According to MS-PBEl, hexagonal NbMo3S4Se4 in No. 187 has a N(E) within ~0.4 eV of EF of 0.219 states/eV per atom. At the DFT (r2SCAN) level, orthorhombic Sc2ZrNiCu2AlGa2 in No. 38 shows a D_calc of 6.131 g/cc, a mean nearest-neighbor separation of 2.568 Å, a length of lattice vector a of 3.846 Å, a cell length b of 11.49 Å, a unit-cell edge length c of 6.538 Å and an average nearest-neighbor distance around Al (CN = 12) of 2.813 Å. At the DFT-PBEsol level, tetragonal LaAuAgGe2 in No. 119 shows a N(E) within ~0.2 eV of EF of 0.270 states/eV per atom. At the SevenNet-l3i5 (machine-learned potential) level, a neutral ruthenium vacancy defect (Vac_Ru) in hexagonal TaRuGe in No. 187 (36-atom cell, from the pure elements) shows an E_f of 1.2 eV. At the DFT-PBEsol level, a rhombohedral CdAlAsSe(11-20) slab in No. 160 (8.2 Å film) shows an EA of 4.0 eV. According to hybrid DFT (HSE06), tetragonal Ti4IrRh in No. 123 has a N(E) within ~0.4 eV of EF of 0.344 states/eV per atom. According to DFT-PBEsol, a trigonal Au7Ag2(10-10) slab in No. 162 (8.6 Å film) (remark: doubtful) has a N(E) within ~0.2 eV of EF of 0.231 states/eV per atom. At the DFT (r2SCAN) level, a neutral tin antisite on the ytterbium site (Sn_Yb) (11-fold site) in hexagonal Yb2Sn in No. 194 (36-atom cell) shows a N(E) within ~0.4 eV of EF of 0.169 states/eV per atom. According to DFT-PBEsol, tetragonal Ba2NbO4 in No. 139 has an enthalpy of formation of -2.9 eV per atom. At the rev-vdW-DF2 level, Ta2Nb5V5 in P2/m (remark: doubtful: it includes the strain energy of another functional's geometry) shows an enthalpy of formation of 0.1 eV per atom. According to hybrid DFT (HSE06), trigonal MgZn2F6 in No. 162 has an enthalpy of formation of -2.9 eV per atom. According to MACE-MPA-0 (machine-learned potential), a zinc-blende lithium chloride(110) slab (7.7 Å film) has a γ_surf of 0.2 J/m2. At the hybrid DFT (HSE06) level, trigonal ordered Bi2Se0.5S0.5 in No. 164 shows a N(E) within ~0.4 eV of EF of 0.396 states/eV per atom. According to DFT (r2SCAN), orthorhombic iridium diboride in No. 59 has a length of lattice vector a of 3.155 Å, a cell length b of 4.530 Å, a unit-cell edge length c of 4.022 Å, a D_calc of 12.36 g/cc, a mean nearest-neighbor separation of 1.924 Å and a minimum interatomic distance of 1.809 Å. At the DFT (r2SCAN) level, a neutral arsenic antisite on the gallium site (As_Ga) (site 1 of 4) in orthorhombic Ga3NAs2 in No. 25 (24-atom cell) shows a maximum host-atom displacement of 0.277 Å. At the hybrid DFT (HSE06) level, tetragonal ScFe4As2 in No. 136 shows a calculated band gap of 0.0 eV. At the DFT-PBEsol level, the (100) surface of Cs2SnCl3Br in I4mm (5.5 Å film) shows an ionization energy of 4.8 eV. At the r²SCAN+rVV10 level, cadmium substituting for lithium (Cd_Li) in hexagonal LiBa2AgP2 in No. 187 (1 in 4) shows an energy of substitution of 1.2 eV. At the rev-vdW-DF2 level, a neutral niobium vacancy defect (Vac_Nb) (site 1 of 2) in hexagonal niobium carbide in No. 194 (48-atom cell, Nb-rich) (remark: doubtful: it includes the strain energy of another functional's geometry) shows an E_f of 4.9 eV. At the r²SCAN+rVV10 level, rhenium substituting for nickel (Re_Ni) in wolframite-type nickel molybdate in No. 13 (1 in 4) (remark: not the ground state) shows a total spin magnetic moment of the cell of 7 Bohr magnetons. According to AM05, monoclinic Ag4Zn in No. 12 has a lowest q = 0 optical phonon frequency ν_opt (minus sign if imaginary) of 96.08 1/cm. According to hybrid DFT (HSE06), an orthorhombic Ag2GeS2Te(010) slab in No. 44 (5.9 Å film) has a calculated lowest direct band-gap energy E_dir of 1.240 eV. According to AM05, bismuth substituting for silicon (Bi_Si) in tetragonal iron disilicide in No. 123 (1 in 16) (remark: doubtful: it includes the strain energy of another functional's geometry) has an energy of substitution of 3.9 eV. According to DFT-PBEsol, monoclinic In6PSb5 in No. 12 has a calculated band gap of 0.0 eV. According to DFT (LDA), lead substituting for indium (Pb_In) (site 1 of 2) in monoclinic indium vanadate in No. 12 (1 in 4) has a total spin magnetic moment of the cell of 1 Bohr magnetons and a maximum atom-resolved spin moment of 0.424 Bohr magnetons. At the rVV10 level, a 2D form of orthorhombic HgNO3I in No. 62 (2 layers) shows an ionization energy of 6.6 eV. According to DFT (r2SCAN), manganese substituting for copper (Mn_Cu) (site 2 of 2) in tetragonal Cu3Ga3SiSe8 in No. 81 (1 in 6) (remark: doubtful: the moment doesn't fit the electron count, so bands are partly filled on this k-mesh) has a calculated largest gap near EF of 1.063 eV and a calculated energy separation between the highest filled and lowest empty states of 0.000 eV. According to r²SCAN+D3(BJ)-ATM, monoclinic RbSbO2 in No. 15 has an enthalpy of formation of -1.7 eV per atom. According to DFT-PBEsol, Cu5Ge in Cmmm has a B0 of 156 GPa. At the DFT (LDA) level, palladium substituting for niobium (Pd_Nb) in cubic strontium aluminum niobate in No. 225 (1 in 4) (remark: doubtful: it includes the strain energy of another functional's geometry) shows an energy of substitution of 10.3 eV. At the DFT-PBEsol level, trigonal In6Ga2N5As3 in No. 156 shows a N(E) within ~0.4 eV of EF of 0.133 states/eV per atom. According to BEEF-vdW, carbon substituting for germanium (C_Ge) in orthorhombic ordered Sn0.125Ge0.125Si0.75 in No. 25 (1 in 4) has an energy of substitution of 1.6 eV.